Q: What does r²SCAN+rVV10 give for Ti(OMe)4 adsorbed on TiN(111), with a full layer of NH in the places of the next N (coverage 1.08 × 10¹⁴ cm⁻², molecular state) (remark: an idealized termination)?
A: The N-H(surf)···O hydrogen bond length (shortest, H···O) is 2.13 Å and the largest Ti-O bond length change upon adsorption is 0.012 Å.

Q: What does scalar-relativistic MP2 give for a single gas-phase pair of neutral Mg and Rb atoms (lowest electronic state found, classical scattering, repulsive part of the potential, vs. center-of-mass energy) (remark: not checked against measurements)?
A: The transport cross section at 100 eV is 3.74 Å², the transport cross section at 300 eV is 2.00 Å², the transport cross section at 1000 eV is 0.973 Å² and the transport cross section at 3000 eV is 0.441 Å².

Task: estimate the optB88-vdW//rev-vdW-DF2 result for SiH3N(CH3)2* → N(CH3)2* + SiH3* on W(110) (remark: not checked against measurements).
Answer: ΔE_rxn (species adsorbed separately) -0.14 eV

Task: estimate the DD-PBE0 on HSE06 geometries result for F on O's site next to P on Si's site in α-quartz SiO2 [P3221] (charge -1, spin 1/2, about C1 symmetry, nucleus: O with 2 Si at 1.59 to 1.71 Å, 2.98 Å from the atom with the most spin) (remark: this charge is never the stable one).
Answer: ¹⁷O Fermi contact term -57.5 MHz, ¹⁷O dipolar hyperfine coupling T (A∥ = a_iso + 2T) -3.13 MHz, ¹⁷O quadrupolar coupling constant CQ -5.75 MHz and spin density integrated over the atom's Voronoi cell 0.027 electrons

Q: What does ωB97M-V/SMD//B3LYP-D4 give for the second transition state in the aqueous cleavage of the Si-Si bond of SiH3-SiH3 (a cluster model of silicon) by HF (3 further explicit waters, etchant at 1 mol/L, associative path; at this point: Si-Si breaks and 2 H transfers)?
A: The Si-Si Wiberg bond order (bond to the leaving group) is 0.28, the central Si atomic charge (IAO) is 0.98 e and the IAO charge on the leaving Si is -0.15 e.

Q: What does LDA give for wurtzite Al0.75Sc0.25N with substitutional Zn on 18.8% of cations, charge-compensated by N vacancies on 6.25% of the N sublattice (fully relaxed, one Al27Sc12Zn9N45 SQS, uniform switching through the layered hexagonal (P6_3/mmc) structure)?
A: The spontaneous polarisation along c, taken as half the switched charge is 98.8 μC cm⁻².

Q: What does HSE06-D3//r²SCAN+rVV10 give for SiH4 adsorbed on hydroxylated MgO(111), with 13.1 bridging OH per nm² (coverage 1.09 × 10¹⁴ cm⁻², molecular state) (remark: not checked against measurements)?
A: The binding energy to the surface (negative if bound) is -0.29 eV.

Task: estimate the HSE06 ΔSCF result for an O atom (bonded to 1 Al at 1.82 Å, 1 Ga at 1.90 Å and 1 In at 2.27 Å; bonded to the added Al; 6.5 Å into the amorphous InGaZnO4 from the interface) at Al on Ga's site with added H (charge +1; 6.1 Å into the amorphous InGaZnO4 from the interface) in a stack of a-HfO2 on a-InGaZnO4 (remark: atoms' shifts narrowly missed their lab check; one small model of the interface).
Answer: ΔBE(O 1s) vs. the interior mean of defect-free amorphous InGaZnO4 1.27 eV